Simulation summary

Crystal & Space group & Method & Formation energy [eV per atom] \\
\hline
Hg2TeO3 & Pma2 & r²SCAN+rVV10 & -0.7 \\